Simulation summary

Crystal  Case  Method  Remark  Result
the first transition state in the aqueous cleavage of the Si-P bond of SiH2(OH)-PH2 (a cluster model of phosphorus-doped silicon) by acid hydrolysis with H3O⁺  3 further explicit waters, etchant at 1 mol/L, direct path with no adduct; at this point: H transfer  ωB97M-V/SMD//B3LYP-D4  -  Si-P Wiberg bond order (bond to the leaving group) 0.85; intrinsic atomic orbital charge on the central Si 1.07 e; intrinsic atomic orbital charge on the leaving P 0.14 e
3C-carborundum  vacancy–carbon complex (VSi–CSi), 3C polytype, charge -1, spin 3/2, about Cs symmetry, nucleus: C with 3 Si at 1.83 Å, 3.38 Å from the atom with the most spin, mean of 2 alike  DD-PBE0 on HSE06 geometries  -  isotropic ¹³C hyperfine coupling a 44.1 MHz; axial ¹³C hyperfine coupling b (A∥ = a + 2b) 16.1 MHz; net spin on the atom (in its Voronoi cell) 0.557 electrons
CHCCC adsorbate on a Sc/Si-terminated ScSi(010) slab (bulk axes c < a < b)  -  rev-vdW-DF2  this method missed its lab check  formation energy (against CH4(g) and H2(g)) 6.27 eV
amorphous SiOCN with 11% H (modelled as Si40O40N18C10H14)  reaction Si-N + H2S → Si-SH + H-N of one molecule with one Si-N bond, at one 1.74 Å bond picked as typical, with the attacked Si bonded to 3 O and 1 N, and the leaving N to 1 H and 2 Si at angles of 107° and 139° to the bond  PBE0-D3(BJ) on r2SCAN+rVV10 geometries  the glass is a bond-switching model  computed gap of the cell at Γ (before the molecule comes) 6.67 eV; computed gap of the cell at Γ (with the molecule beside it, before it reacts) 6.25 eV
a single Cr adatom at a close-packed step of Al(100)  -  transition-state theory on RPBE with r2SCAN+rVV10's prefactor  the same calculation in r2SCAN+rVV10 missed its lab check on barriers  rate per path of hopping on the terrace (25 °C) 150 s⁻¹; rate per path of hopping on the terrace (100 °C) 19000 s⁻¹; rate per path of hopping on the terrace (250 °C) 4.7e+06 s⁻¹; rate per path of hopping on the terrace (400 °C) 1e+08 s⁻¹
Ge adatom on Cu(110)  -  DFT-PBEsol  not checked against measurements  adsorption energy from the free atom (negative if bound) -4.925 eV
non-crystalline In–Ga–Zn oxide with [In]:[Ga]:[Zn] = 2:3:1  O atom (bonded to 3 In and 1 Ga; 2.96 Å from the defect) at an O vacancy (charge 0; the missing O was bonded to 2 In and 2 Ga; nearest metals Ga at 1.6 Å, In at 1.8 Å, In at 2.5 Å, Ga at 2.8 Å and Zn at 2.9 Å)  DFT (r2SCAN)  such values missed their lab check; a learned potential made the glass; the sign means little, as η is near 1  quadrupole coupling C_Q of ¹⁷O -2.96 MHz; field-gradient asymmetry η 0.98
interstitial H in amorphous In-Sn-Zn oxide (In:Sn:Zn = 3:1:2)  Fermi level at the conduction band minimum, against ½H2  hybrid DFT (HSE06)  a learned potential made the glass; not checked against measurements  standard deviation over samples of the formation energy at the most stable site (charge +1) 0.10 eV; standard deviation over samples of the formation energy at the most stable site (charge -1, counting only the hydride at -1) 0.09 eV